{"formula": "Ba₃Gd₄O₉", "sg": "R3", "xc": "r2SCAN shifted to the HSE06 gap", "long-wavelength index of refraction": 1.96, "ε∞": 3.84, "refractive index at 589 nm": 2.00, "Δn (long-wavelength limit)": 0.013, "589 nm birefringence": 0.016, "Vd": 35}
{"formula": "ZnIn2Te4", "sg": "I-42m", "xc": "r2SCAN shifted to the HSE06 gap + SOC", "long-wavelength index of refraction": 2.95, "ε∞": 8.69, "refractive index at 589 nm": 3.43, "Δn (long-wavelength limit)": 0.057, "589 nm birefringence": 0.185, "direct absorption edge (α = 1 μm⁻¹) [eV]": 1.34}
{"formula": "AlHCl₄", "sg": "C2/c", "xc": "r2SCAN+rVV10 shifted to the HSE06 gap", "long-wavelength index of refraction": 1.70, "ε∞": 2.88, "refractive index at 589 nm": 1.72, "Δn (long-wavelength limit)": 0.152, "589 nm birefringence": 0.161, "Vd": 48}
{"formula": "BaGaBi", "sg": "P3m1", "xc": "r2SCAN+rVV10 shifted to the HSE06 gap", "long-wavelength index of refraction": 4.87, "ε∞": 23.7, "refractive index at 589 nm": 4.09, "Δn (long-wavelength limit)": 1.289, "589 nm birefringence": 0.064, "direct absorption edge (α = 1 μm⁻¹) [eV]": 0.73}
{"formula": "C₂₀H₁₈", "sg": "C2", "xc": "r2SCAN+rVV10 shifted to the HSE06 gap", "long-wavelength index of refraction": 1.85, "ε∞": 3.41, "refractive index at 589 nm": 1.92, "Δn (long-wavelength limit)": 0.293, "589 nm birefringence": 0.347, "Vd": 16}
{"formula": "K₅CuPoO₂", "sg": "P4/mmm", "xc": "r2SCAN+rVV10 shifted to the HSE06 gap", "long-wavelength index of refraction": 1.84, "ε∞": 3.38, "refractive index at 589 nm": 1.93, "Δn (long-wavelength limit)": 0.051, "589 nm birefringence": 0.070, "direct absorption edge (α = 1 μm⁻¹) [eV]": 2.86}
{"formula": "C8H7O9Tb", "sg": "P-1", "xc": "r2SCAN+rVV10 shifted to the HSE06 gap", "long-wavelength index of refraction": 1.68, "ε∞": 2.83, "refractive index at 589 nm": 1.70, "Δn (long-wavelength limit)": 0.116, "589 nm birefringence": 0.123, "Vd": 56}
{"formula": "Sr₃Sc₂Bi₄", "sg": "C2/m", "xc": "r2SCAN+rVV10 shifted to the HSE06 gap", "long-wavelength index of refraction": 3.47, "ε∞": 12.0, "refractive index at 589 nm": 3.69, "Δn (long-wavelength limit)": 0.466, "589 nm birefringence": 0.573, "direct absorption edge (α = 1 μm⁻¹) [eV]": 1.01}
{"formula": "Ge₂VF₈", "sg": "P1̄", "xc": "r2SCAN+U+rVV10 shifted to the HSE06 gap", "long-wavelength index of refraction": 1.72, "ε∞": 2.95, "refractive index at 589 nm": 1.79, "Δn (long-wavelength limit)": 0.135, "589 nm birefringence": 0.183, "direct absorption edge (α = 1 μm⁻¹) [eV]": 2.64}
{"formula": "PbZrO3", "sg": "Pbam", "xc": "r2SCAN shifted to the HSE06 gap", "long-wavelength index of refraction": 2.32, "ε∞": 5.39, "refractive index at 589 nm": 2.41, "Δn (long-wavelength limit)": 0.033, "589 nm birefringence": 0.039, "Vd": 22, "experimental value": "refractive index 2.16 (at 589 nm, least principal value), electronic permittivity 4.8"}
{"formula": "Tutton salt Rb₂Zn(SeO₄)₂·6H₂O", "xc": "r2SCAN shifted to the HSE06 gap", "long-wavelength index of refraction": 1.55, "ε∞": 2.39, "refractive index at 589 nm": 1.56, "Δn (long-wavelength limit)": 0.010, "589 nm birefringence": 0.010, "Vd": 65, "experimental value": "size of the birefringence 0.0169 (monoclinic Tutton's salt, single crystal, at 589 nm)"}
{"formula": "BiGa₂SbO₈", "sg": "Cmmm", "xc": "r2SCAN shifted to the HSE06 gap", "long-wavelength index of refraction": 2.13, "ε∞": 4.53, "refractive index at 589 nm": 2.26, "Δn (long-wavelength limit)": 0.167, "589 nm birefringence": 0.170, "direct absorption edge (α = 1 μm⁻¹) [eV]": 2.32}
{"formula": "Pb2GdSbO6", "sg": "C2/m", "xc": "r2SCAN shifted to the HSE06 gap", "long-wavelength index of refraction": 2.26, "ε∞": 5.11, "refractive index at 589 nm": 2.34, "Δn (long-wavelength limit)": 0.012, "589 nm birefringence": 0.017, "Vd": 21}
{"formula": "Ba₂SrB₆O₁₂", "sg": "R3̄c", "xc": "r2SCAN shifted to the HSE06 gap", "long-wavelength index of refraction": 1.63, "ε∞": 2.64, "refractive index at 589 nm": 1.64, "Δn (long-wavelength limit)": 0.081, "589 nm birefringence": 0.085, "Vd": 69}
{"formula": "FeZrSbO₆", "sg": "P312", "xc": "r2SCAN+U shifted to the HSE06 gap", "long-wavelength index of refraction": 2.08, "ε∞": 4.33, "refractive index at 589 nm": 2.14, "Δn (long-wavelength limit)": 0.053, "589 nm birefringence": 0.054, "Vd": 24}
{"formula": "Na6FeH8", "sg": "Fm-3m", "xc": "r2SCAN shifted to the HSE06 gap", "long-wavelength index of refraction": 1.66, "ε∞": 2.76, "refractive index at 589 nm": 1.70, "direct absorption edge (α = 1 μm⁻¹) [eV]": 4.17, "computed absorption onset relative to the band gap [eV]": 1.57, "direct absorption edge (α = 10 μm⁻¹) [eV]": 5.66}